{"compound": "rutile WO2", "space_group": "No. 136", "method": "revTPSS", "density of states within about 0.2 eV of the Fermi level [states/eV per atom]": 0.243}
{"compound": "Ga3Zn", "space_group": "No. 221", "method": "PBE", "density of states within about 0.2 eV of the Fermi level [states/eV per atom]": 0.352, "mean Fermi velocity [10⁵ m/s]": 14.49}
{"compound": "YScV2O6", "space_group": "P-3m1", "method": "PBE", "density of states within about 0.2 eV of the Fermi level [states/eV per atom]": 0.319, "spin polarisation near the Fermi level [%]": 50.48, "largest spin moment on one atom [μB]": 1.484}
{"compound": "NiO", "system": "sheet", "method": "PBE", "density of states within about 0.2 eV of the Fermi level [states/eV per atom]": 0.670, "spin polarisation near the Fermi level [%]": -46.27, "largest spin moment on one atom [μB]": 0.893}
{"compound": "FeSi", "space_group": "P63/mmc", "method": "LAK", "density of states within about 0.2 eV of the Fermi level [states/eV per atom]": 0.603, "mean Fermi velocity [10⁵ m/s]": 4.357, "spin polarisation near the Fermi level [%]": -40.17, "largest spin moment on one atom [μB]": 2.408}
{"compound": "TaP", "space_group": "No. 187", "system": "+2.4% (0001) biaxial strain", "method": "PBEsol", "density of states within about 0.2 eV of the Fermi level [states/eV per atom]": 0.171, "mean Fermi velocity [10⁵ m/s]": 4.136, "energy relative to the unstrained cell [meV/atom]": 16.61, "mean in-plane stress, positive in tension [GPa]": 6.989}
{"compound": "ordered BiIn0.5Ga0.5O3", "space_group": "No. 164", "method": "LDA", "remark": "doubtful", "density of states within about 0.2 eV of the Fermi level [states/eV per atom]": 0.041}
{"compound": "MnVBiSb", "space_group": "No. 156", "system": "under 2 GPa pressure", "method": "revTPSS", "density of states within about 0.2 eV of the Fermi level [states/eV per atom]": 0.740, "spin polarisation near the Fermi level [%]": 33.57, "largest spin moment on one atom [μB]": 3.080}
{"compound": "GaBNP", "space_group": "No. 156", "system": "under 1 GPa pressure", "method": "LDA", "density of states within about 0.2 eV of the Fermi level [states/eV per atom]": 0.147}
{"compound": "rock salt LaTe", "space_group": "No. 225", "method": "LAK", "density of states within about 0.2 eV of the Fermi level [states/eV per atom]": 0.702, "mean Fermi velocity [10⁵ m/s]": 6.596}
{"compound": "ordered Sr0.5Ca0.5NbO3", "space_group": "No. 123", "method": "LDA", "remark": "doubtful", "density of states within about 0.2 eV of the Fermi level [states/eV per atom]": 0.242}
{"compound": "HfZr", "space_group": "Pm-3m", "system": "at 3 GPa", "method": "PBEsol", "density of states within about 0.2 eV of the Fermi level [states/eV per atom]": 1.627, "mean Fermi velocity [10⁵ m/s]": 4.180, "enthalpy relative to the P-6m2 structure [meV/atom]": 106.2}
{"compound": "GeScInSe4", "space_group": "No. 119", "method": "PBE", "remark": "doubtful", "density of states within about 0.2 eV of the Fermi level [states/eV per atom]": 0.206}
{"compound": "SnZrSe4", "system": "sheet", "method": "LDA", "density of states within about 0.2 eV of the Fermi level [states/eV per atom]": 0.203}
{"compound": "ordered Zr0.5Ti0.5Si", "space_group": "No. 31", "method": "RPBE", "density of states within about 0.2 eV of the Fermi level [states/eV per atom]": 0.297}
{"compound": "NiZn", "space_group": "R-3m", "system": "started as CuPt type", "method": "r2SCAN", "density of states within about 0.2 eV of the Fermi level [states/eV per atom]": 0.733, "mean Fermi velocity [10⁵ m/s]": 4.381}